Computed values

As substituting for Si (9-fold site) in Nb5Si3 [Fmmm] (1 in 12) was studied in SevenNet-0 (machine-learned potential), where its substitutional energy equals 0.45 eV. Vanadium at the niobium position in Zr3Nb2MoN6 [P-6m2] (1 in every 8 substituted) was studied in r2SCAN meta-GGA, where its substitutional energy equals 0.80 eV. Nickel at the platinum position (Ni_Pt) (site 4 of 4) in La7RuPt4 [Cm] (1 in every 12 substituted) was studied in r2SCAN meta-GGA, where its substitutional energy equals 2.17 eV. Zinc at the copper position (Zn_Cu) in La3CuSnS7 [P6_3] (1 in every 4 substituted) was studied in PET-OMat-S (machine-learned potential), where its substitutional energy equals -0.23 eV.